DFT results

crystal  space group  method  electron band mass [m_0]
Na3MoBr7  Cm  r2SCAN+U+rVV10  11.00
Mg2Mn3O8  R-3m, No. 166  r2SCAN+U  1.10
Sr6YRh(BO3)6  R-3  r2SCAN  9.40
aluminium sulfide  C2/m, No. 12  r2SCAN  0.51
Rb4ScPu3S8  R-3m  r2SCAN+rVV10  9.30
Rb2As2Se3S  P1, No. 1  r2SCAN+rVV10  0.94
C7H7LaN2O8  P-1, No. 2  r2SCAN+rVV10  6.50
Ca2Sn2S5  Cmc2_1, No. 36  r2SCAN+rVV10  0.51
Sr2ScRuO6  Fm-3m  r2SCAN  0.71
Rb2NaTlBr4  P2/m  r2SCAN+rVV10  0.65
KBe2B3O7  C2/c, No. 15  r2SCAN  0.58
Li2CaSiSe4  I-42m, No. 121  r2SCAN  0.43
Ra2La2MnW2O12  R-3m  r2SCAN+U  2.60
KSnIO6  P312, No. 149  r2SCAN  0.60
BaIn2As2  P2/m  r2SCAN+rVV10  0.13
CsIn3F10  Pmma, No. 51  r2SCAN  0.48
Cs2AgVSe4  Fddd, No. 70  r2SCAN+rVV10  4.50
Mn2PdO6  C2/m, No. 12  r2SCAN+U+rVV10  1.80
Ba2SrAs2  P-3m1, No. 164  r2SCAN+rVV10  0.42
BaCrF5  C2/c, No. 15  r2SCAN+U  2.10
KNaTcBr6  P-31c, No. 163  r2SCAN+rVV10  12.00
VTc2O9  Cmc2_1, No. 36  r2SCAN+rVV10  2.20
Ruddlesden-Popper Sr2HfO4  I4/mmm, No. 139  r2SCAN  0.54
MgMnP2O7  P-1, No. 2  r2SCAN+U  0.53